| crystal | space group | system | theory | remark | result |
|---|---|---|---|---|---|
| (2×2) phase of fcc-site O on Ir(111) at 1/4 ML coverage | - | surface Ir atom (bonded to 9 Ir, and to Cl of the adsorbate; 1.2 Å below the adsorbate-free surface's top heavy atom; one of 3 alike) beside reacted SiMeCl3 (split into CH3Cl2Si (on Ir and O) and Cl (on Ir)), adsorbed at a surface density of 0.98 × 10¹⁴ per cm² | RPBE ΔSCF on r2SCAN+rVV10 geometries | its lab check passed, but had no case like this; other products may be lower | Ir 4f7/2 core-level binding energy relative to EF (calibrated against one experimental peak) 60.43 eV; binding energy offset of the iridium 4f7/2 photoemission peak from the substrate's own peak -0.38 eV |
| the gas-phase dissociation SiCl2(OiPr)⁻ → SiCl2 + OiPr⁻ | - | - | ωB97M-V//ωB97X-D3(BJ) | not checked against measurements | energy of dissociation at 0 K 3.92 eV |
| amorphous Al2O3 with 7.2 OH per nm² | - | reaction O-H* + WOCl4 → O-WOCl3* + HCl, 1.11 nm² cell | r2SCAN+rVV10 | this method missed its lab check on barriers; a higher saddle may lie on the way; one patch of a glass that a learned potential made; other bonds change too; the slab has a lower form | transition-state level, with the zero of energy at the separated reactants -1.37 eV |
| otherwise H-covered Si(111) | - | reaction GeCl4(g) → GeCl3* + Cl* (dissociative adsorption) at two neighbouring top atoms (bare Si and bare Si), 1.15 nm² cell | r2SCAN+rVV10 | this method missed its lab check on barriers | forward reaction barrier from the adsorbed state 0.09 eV; ΔE‡ measured from the infinitely separated reactants -0.30 eV; Ea,rev 2.95 eV; overall reaction barrier, maximum energy rise from any state to a subsequent state 0.09 eV |
| isolated neutral Ni–Hf atom pair | - | lowest electronic state found, classical scattering, repulsive part of the potential, vs. center-of-mass energy | scalar-relativistic r2SCAN | not checked against measurements | momentum-transfer cross section at 100 eV 3.92 Å²; momentum-transfer cross section at 300 eV 2.60 Å²; momentum-transfer cross section at 1000 eV 1.54 Å²; momentum-transfer cross section at 3000 eV 0.866 Å² |
| monoclinic HfO2 | P21/c | W on Hf's site, charge -1, spin 3/2, about C1 symmetry, nucleus: Hf with 7 O at 2.05 to 2.26 Å, 3.37 Å from the atom with the most spin | PBEsol on HSE06 geometries | hardly checked against measurements for such a metal; the isotropic part lacks core polarization | isotropic hyperfine coupling constant of ¹⁷⁷Hf 6.97 MHz; ¹⁷⁷Hf anisotropic hyperfine parameter b (A∥ = a + 2b) -0.15 MHz |
| Tl5La3 | Cmcm | DFT-r2SCAN optimised structure, b0 < a0 < c0 | r2SCAN + SOC | - | ⟨vF⟩ 2.73 ×10⁵ m/s |
| α-cristobalite SiO2(101) with 4.9 single silanols per nm² | - | reaction O-AlCl2* + NH3 → O-AlCl(NH2)* + HCl (co-reactant's ligand exchange; following O-H* + AlCl3 → O-AlCl2* + HCl; the grafted Al is bonded to one O and one OH of the surface), 1.63 nm² cell | r2SCAN+rVV10 | - | ZPE correction to the adsorption energy of the unreacted adsorbed state 0.13 eV; zero-point energy correction to the reaction energy from the separated reactants to the separated products -0.09 eV |